Experiment gives CdTe (F-43m) a band gap of 1.45 eV (bulk). We ran PBEsol+SOC on rock-salt cadmium telluride (Fm$\bar{3}$m, #225) and found that its calculated bandgap is 0.00 eV.